ωB97M-V//ωB97X-D3(BJ) run on the gas-phase ion-pair formation e⁻ + IrH(PF3)4 → Ir(PF3)4⁺ + H⁻ + e⁻ (remark: not checked against measurements) finished: thermochemical reaction threshold ΔE(0 K) = 9.85 eV
B2GP-PLYP-D3(BJ)//ωB97X-D3(BJ) run on gas-phase ion-pair formation e⁻ + Si(iPr)F3 → Si(iPr)F2⁺ + F⁻ + e⁻ (remark: not checked against measurements) finished: thermochemical reaction threshold ΔE(0 K) = 10.98 eV
CCSD(T)//ωB97X-D3(BJ) run on electron-impact cracking of GaBr3 gas to GaBr2⁺ + Br + 2e⁻ (remark: not checked against measurements) finished: thermochemical reaction threshold ΔE(0 K) = 11.31 eV
r2SCAN-D4//ωB97X-D3(BJ) run on gas-phase dissociative ionization e⁻ + GaMeI2 → GaMeI⁺ + I + 2 e⁻ (remark: not checked against measurements) finished: thermochemical reaction threshold ΔE(0 K) = 9.85 eV
ωB97M-V//ωB97X-D3(BJ) run on dissociative electron capture by Y(OH)3 in the gas phase giving Y(OH)2 + OH⁻ (remark: not checked against measurements) finished: thermochemical reaction threshold ΔE(0 K) = 3.65 eV
PBE0-D3(BJ)//ωB97X-D3(BJ) run on electron-impact cracking of FeCl(CO)2 gas to Fe(CO)2⁺ + Cl + 2e⁻ (remark: not checked against measurements; a ground state's spin is unsure) finished: thermochemical reaction threshold ΔE(0 K) = 10.64 eV
ωB97M-V//ωB97X-D3(BJ) run on the gas-phase dissociative electron attachment e⁻ + AlF3(SMe2) → AlF2(SMe2)⁻ (as loosely held pieces) + F (remark: not checked against measurements) finished: thermochemical reaction threshold ΔE(0 K) = 5.51 eV
ωB97M-V//ωB97X-D3(BJ) run on the gas-phase ion-pair formation e⁻ + TiMe → Ti⁺ + CH3⁻ + e⁻ (remark: not checked against measurements; unsure, as CCSD(T) disagrees) finished: thermochemical reaction threshold ΔE(0 K) = 8.66 eV
r2SCAN-D4//ωB97X-D3(BJ) run on gas-phase dissociative electron attachment e⁻ + i-C3F7OCH3 → i-C3F7⁻ + OCH3, parent molecule: heptafluoroisopropyl methyl ether (remark: not checked against measurements) finished: thermochemical reaction threshold ΔE(0 K) = 1.21 eV
r2SCAN-D4//ωB97X-D3(BJ) run on gas-phase ion-pair formation e⁻ + SiPhCl3 → SiCl3⁻ + Ph⁺ + e⁻ (remark: not checked against measurements) finished: thermochemical reaction threshold ΔE(0 K) = 9.56 eV
CCSD(T)//ωB97X-D3(BJ) run on the gas-phase dissociative ionization e⁻ + IrH(CO)3 → IrH(CO)2⁺ + CO + 2 e⁻ (remark: not checked against measurements) finished: thermochemical reaction threshold ΔE(0 K) = 10.07 eV
CCSD(T)//ωB97X-D3(BJ) run on gas-phase dissociative electron attachment e⁻ + AsH2(NEt2) → AsH(NEt2) + H⁻ (remark: not checked against measurements) finished: thermochemical reaction threshold ΔE(0 K) = 2.10 eV